Calculations on NbReMo2Se8 (Pmm2) with r²SCAN+D3(BJ) yield a crystallographic density Dx of 7.448 g/cm³, an average nearest-neighbour interatomic distance of 2.524 angstrom, a unit cell dimension a of 3.365 angstrom, a length of lattice vector b of 12.64 angstrom, a lattice parameter c of 5.781 angstrom and an average of the 6 shortest interatomic distances from the Re site of 2.509 angstrom.

Calculations on Cs2MoOBr5 (I4mm) ((001) biaxial strain, ε = +1.5%) with CHGNet 0.3.0 (machine-learned potential) (remark: without LO-TO splitting) yield a highest Γ-point phonon frequency of 804 1/cm.

Calculations on Ba2IrO4 (I4/mmm) ((110) biaxial strain, ε = +1%) with PET-MAD-S 1.6 (machine-learned potential) yield a wavenumber of the lowest-lying optical phonon at the Brillouin zone centre (negative if imaginary) of 93.37 1/cm.

With PET-OMat-S (machine-learned potential), we obtain for ordered KNaS0.5Se0.5 (P4mm) a cell volume per atom of 28.2 Å³ per atom.

Calculations on ordered TiTe0.75Se0.25 (C2) (with the lattice vectors of Hf4Te3Se) with PET-OMat-S (machine-learned potential) yield a wavenumber of the lowest-lying optical phonon at the Brillouin zone centre (negative if imaginary) of 85.91 1/cm.

Calculations on Mg2In2S3Te2 (P-3m1) with MACE-MPA-0+D3(BJ) (machine-learned potential) yield a cell volume per atom of 25.8 Å³ per atom.

Calculations on AtCl3 (Cmc21) (+3.6% shear, axes [100] and [001]) with r²SCAN+D3(BJ) (remark: without LO-TO splitting) yield a highest Γ-point phonon frequency of 319 1/cm.

With r²SCAN50, we obtain for Ga6AsSb5 (Pmm2) a computed direct band gap of 2.777 eV.

Calculations on RbCaAt3 (P63/mmc) with PET-MAD-S 1.6 (machine-learned potential) yield a formation enthalpy of -1.69 eV per atom.

With SCAN+rVV10, we obtain for CsNaCdTe2 (I-4m2) a formation enthalpy of -0.95 eV per atom.

With DFT (PBEsol), we obtain for Mg4HgZnO6 (C2/m) (remark: doubtful) a hole effective mass (harmonic mean over directions) of 1.906 m₀.

With r2SCAN meta-GGA, we obtain for V2Co3 (I4/mmm) (under 16 GPa) an electronic DOS in a window of about ±0.2 eV centered on the Fermi energy of 0.770 states/eV per atom, an electron spin polarization in an energy window around EF of -12.26 % and a largest single-site spin moment (m_max) of 1.553 μ_B.